{"compound": "HgYCsF6", "space_group": "P312", "method": "HSE06", "calculated direct gap Eg,dir [eV]": 5.426}
{"compound": "Na2TiTeO6", "space_group": "R3", "system": "-1.6% biaxial strain in the (0001) plane", "method": "rVV10", "calculated direct gap Eg,dir [eV]": 2.943}
{"compound": "TiSn2S3Se3", "space_group": "P3m1", "system": "at 2 GPa", "method": "r2SCAN+rVV10", "calculated direct gap Eg,dir [eV]": 0.532}
{"compound": "SnO", "space_group": "Pmn21", "system": "+1.5% shear strain between [100] and [010]", "expt.": "unstrained SnO (P4/nmm): smallest direct gap 2.27 eV", "method": "HISS", "calculated direct gap Eg,dir [eV]": 3.075}
{"compound": "NaH3N3C3O3Cl", "space_group": "R3m", "system": "-2.25% biaxial strain in the (0001) plane, other dimensions held", "method": "HSE06", "calculated direct gap Eg,dir [eV]": 6.599}
{"compound": "ZnCa2O3", "space_group": "P-3m1", "method": "r²SCAN", "calculated direct gap Eg,dir [eV]": 3.958}
{"compound": "ZnCd2Mg2Te5", "space_group": "R3m", "system": "+1.12% shear strain between [0001] and [1-100]", "method": "HSE06", "calculated direct gap Eg,dir [eV]": 2.037}
{"compound": "Sb4O4TeS", "space_group": "Cmmm", "method": "HSE06", "remark": "doubtful", "calculated direct gap Eg,dir [eV]": 0.975}